DFT results

When an O atom (neighbours Ga at 1.91 Å (which has 3 O), Zn at 2.11 Å (4 O), In at 2.12 Å (5 O), In at 2.31 Å (6 O); 2.36 Å from the defect) at an O vacancy (charge 0; the missing O was bonded to 1 In, 1 Ga and 1 Zn; nearest metals Ga at 1.4 Å, In at 1.8 Å, Zn at 2.4 Å, Zn at 3.2 Å and Zn at 3.3 Å) in amorphous In-Ga-Zn oxide (In:Ga:Zn = 1:1:2) is calculated with r2SCAN ΔSCF (remark: not checked against measurements; a learned potential made the glass), the oxygen 1s core-level binding energy minus its mean value in the film without defects is -0.62 eV.
We ran CCSD(T)//ωB97X-D3(BJ) on the gas-phase dissociative electron attachment e⁻ + Mo(NtBu)H → MoH + NtBu⁻ (remark: not checked against measurements; some of this molecule's thresholds have a large triples correction) and found that its thermodynamic threshold energy at 0 K is 4.00 eV.
We ran transition-state theory on r2SCAN+rVV10 on the reaction OH* + EtOH → OEt* + H2O (EtOH = ethanol) on TiN(111), with a full layer of O in the places of the next N, and H on one O in three (0.93 nm² cell, gas at 10 Pa) (remark: this method missed its lab check on sticking probabilities) and found that its Arrhenius activation energy of the reaction from the adsorbed state at 250 °C is 2.26 eV, its base-10 logarithm of the Arrhenius A factor for reaction from the adsorbed precursor state in s⁻¹ at 250 °C is 12.2, its log10 of the rate constant from the adsorbed state in s⁻¹ at 250 °C is -9.5, its lg(k_rev/s⁻¹), T = 250 °C is -11.2 and its log10 of the reaction probability at 250 °C is -19.5.
When the point defect Ge_Al in zinc-blende aluminium phosphide (space group F-43m) (with the pure elements as reservoirs) is calculated with rev-vdW-DF2 with HSE06 band edges (remark: not checked against measurements), the formation energy for E_F in the middle of the band gap is 1.28 eV and the defect charge state q (E_F at midgap) is 1 e.